With PBEsol, we obtain for AgIn₂ (I4/mmm, tetragonal) (Fmmm input geometry) (remark: doubtful: it includes the strain energy of another functional's geometry) an enthalpy of formation of 0.03 eV/atom.
Calculations on Cl₂CsK (Cmcm, orthorhombic) with LDA (remark: doubtful: it includes the strain energy of another functional's geometry) yield an enthalpy of formation of -2.12 eV/atom.